GeO2 on Ge(001), Ge atom (bonded to 1 F at 1.73 Å, 1 O at 1.74 Å and 2 Ge at 2.43 to 2.47 Å; bonded to the added F; 0.9 Å into the Ge from the interface) at a Ge dangling bond (backed by two Ge and one O) with added F (charge 0; 0.1 Å into the Ge from the interface) in a stack; HSE06 (remark: one small model of the interface); IAO-derived net atomic charge q(Ge) in the ground state: 1.00 e
pseudomorphic Si0.5Ge0.5 on Si(001), Ge atom (bonded to 3 Si at 2.41 to 2.65 Å and 1 Ge at 2.45 Å; 2.1 Å from the defect's centre; 0.9 Å into the Si0.5Ge0.5 from the interface) at a Ge vacancy (charge -2; 2.1 Å into the Si0.5Ge0.5 from the interface) in a stack; HSE06 (remark: one small model of the interface); IAO-derived net atomic charge q(Ge) in the ground state: -0.15 e
SiO2/relaxed Si0.75Ge0.25(001), Ge atom (bonded to 3 Si at 2.34 to 2.42 Å; 0.0 Å from the defect's centre; 0.6 Å into the Si0.75Ge0.25 from the interface) at a Ge dangling bond (backed by three Si) (charge 0; spin moment 1 μB; 0.6 Å into the Si0.75Ge0.25 from the interface) in a stack; HSE06 (remark: one small model of the interface; the alloy is an ordered stand-in); IAO-derived net atomic charge q(Ge) in the ground state: -0.09 e